formula & system & functional & remark & Cl 2p3/2 BE (vs. E$_{vac}$ of the adsorbate-free surface, one-point calibration to experiment) [eV] \\
\hline
amorphous HfO$_2$ with 6.7 OH groups/nm² & Cl atom (bonded to Nb, and to Hf of the surface) of intact adsorbed NbCl5, coverage 0.84 per nm² & HSE06 ΔSCF on r2SCAN+rVV10 geometries & its lab check passed, but had no case like this; one small patch, and a learned potential made the glass; a bond of the surface opens & 203.23 \\